Formula & Symmetry & Method & Density of states within about 0.2 eV of the Fermi level [states/eV per atom] \\
\hline
orthorhombic Ni$_{2}$Cu$_{2}$RhTa & Imm2 & LDA & 0.674 \\